Within r2SCAN+rVV10, the reaction Ru(tmm)(CO)3 → C7H5O3Ru* + H* (by C-H scission; Ru(tmm)(CO)3 = tricarbonyl(trimethylenemethane)ruthenium) at a full inhibitor layer of C6H6 (bound by C6H6 → C6H6*; 2.5 per nm²) on clean (0001) surface of ruthenium (slab cell with a surface area of 1.57 nm²) (remark: not checked against measurements; an inhibitor lifts off the surface, over an unknown barrier; includes a rearrangement of the surface; the inhibitors move aside, over an unknown barrier; the top may be a constrained point on the way into the layer) is found to have a transition-state energy (relative to the separated reactants) of 0.70 eV and a shift of the transition-state energy by the inhibitor (inhibited less uninhibited surface, each at its best site) of 4.33 eV. A Zn atom (bonded to 4 O; 3.53 Å from the defect) at interstitial H (charge +1; as a hydroxyl; nearest metals Ga at 2.5 Å, In at 2.7 Å, In at 3.0 Å, In at 3.3 Å and Zn at 3.5 Å) in amorphous In-Ga-Zn oxide (In:Ga:Zn = 2:1:1) was studied in r2SCAN (remark: such values missed their lab check; a learned potential made the glass), where its quadrupole coupling C_Q of ⁶⁷Zn equals 26.3 MHz and its field-gradient asymmetry η equals 0.75. an unsupported 4-cation-layer slab model of the rutile (P42/mnm) TiO₂ (110) surface (2×1 cell, with 1 × (O replaced by 2 F) on each face per 38 Å² cell) was studied in r2SCAN+rVV10 (remark: not checked against measurements), where its mean cation Bader charge in cation layer 1 (counted from the surface, mean of both faces) equals 2.35 e and its mean cation Bader charge in cation layer 2 (counted from the surface, mean of both faces) equals 2.35 e. A vacancy of Ga in InGaZnO4 (P2/m) (Ga and Zn ordered in rows, charge -3, atom: Ga with 5 O at 1.86 to 2.02 Å, 3.0 Å from the defect) was studied in r2SCAN, where its Bader charge of Ga (ground state) equals 1.93 e and its change in the Bader charge of Ga (from the perfect crystal) equals 0.00 e. Within a collision-limit estimate on ωB97M(2)//PBE0-D3(BJ), the gas-phase reaction Ga(OtBu) → Ga + OtBu (remark: not checked against measurements) is found to have a log10 of an upper bound on the high-pressure rate constant in s⁻¹ (200 °C) of -29.3, a log10 of an upper bound on the high-pressure rate constant in s⁻¹ (300 °C) of -21.3 and a log10 of an upper bound on the high-pressure rate constant in s⁻¹ (400 °C) of -15.7. Within scalar-relativistic r2SCAN, a pair of neutral Ne atoms in vacuum (lowest-lying state found, unrestricted orbitals) is found to have an expectation value of S² (2.4 Å apart) of 0.00 and an expectation value of S² (2.6 Å apart) of 0.00. the scandium adatom on a (010)-oriented, Sc/Si-terminated surface of CrB-structure ScSi (ideal surface with the energetically preferred termination) was studied in RPBE (remark: not checked against measurements; uses lower magnetic states in which it wasn't relaxed), where its effective formation energy (against the bulk, stoichiometric crystal at 300 °C) equals 2.61 eV. atomic bromine adsorbed as a layer on Si-terminated Mo₃Si(110) (lateral cell area: 1.35 nm²) was studied in optB88-vdW//rev-vdW-DF2 (remark: not checked against measurements; the surface itself rearranges), where its mean formation energy per adsorbate (10.3 per nm², against Br2(g)) equals -1.24 eV. Within rev-vdW-DF2, the band of the bend of OH bonded to Hf and Zr (the highest in wavenumber of 3 such; one mode per cell) at the reacting site after the step O-H* + HfCl4 → O-HfCl3* + HCl on hydroxylated m-ZrO₂(1̄11) with 4.5 bridging OH/nm² (A_cell = 1.3 nm²) (remark: such values missed their lab check in r2SCAN+rVV10; the product may have lower forms) is found to have a harmonic wavenumber of 754 cm-1. Within r2SCAN+rVV10, an unsupported (011̄2) slab of corundum-type α-Al₂O₃ (space group R3̄c) containing 8 cation layers (hkl relative to a 4.8 Å × 4.8 Å × 13.0 Å cell, unpassivated) (remark: this method missed its lab check) is found to have a change from the bulk in the spacing between cation layers 1 and 2 (counted from the surface, mean of both faces) of -9.7 %, a change from the bulk in the spacing between cation layers 2 and 3 (counted from the surface, mean of both faces) of 2.8 %, a change from the bulk in the spacing between cation layers 3 and 4 (counted from the surface, mean of both faces) of -1.0 % and a change from the bulk in the spacing between cation layers 4 and 5 (counted from the surface, mean of both faces) of 0.1 %. Within ωB97M-V//PBE0-D3(BJ), the gas-phase reaction cyclo[C(CH3)(SiH3)CHCHCHCH] → cyclo[C(CH2)CHCHCHCH] + SiH4 (remark: this method missed its lab check on main-group barriers) is found to have an activation enthalpy at 298 K (one step) of 294.9 kJ/mol. Within PBEsol, random substitution of silicon by phosphorus in cobalt disilicide (#225) (18% of Si sites, equivalent to 12.1 per 100 total lattice sites) is found to have a density of 5.18 g/cm³ and a volume change from the perfect crystal with as many sites (uncertain by 0.5 points or more) of -0.7 %.